monoclinic Be2Si2PAs3 in C2; DFT-HSE06; volume per atom 18.3 Å^3/atom
tetragonal Al2Ga2B3Sb7 in I-4m2; DFT (LDA); volume per atom 23.2 Å^3/atom
rhombohedral NbHfSiN in R3m; MACE-MPA-0 (machine-learned potential); elastic constant C44 62.69 GPa; νH 0.352; longitudinal wave velocity of the polycrystalline aggregate 4.998 km/s; aggregate shear-wave velocity VS 2.386 km/s; Debye temperature derived from elastic moduli 328.0 K
Hf2N2Se in P63/mmc, -0.75% biaxial strain in the (0001) plane; DFT-HSE06; volume per atom 14.8 Å^3/atom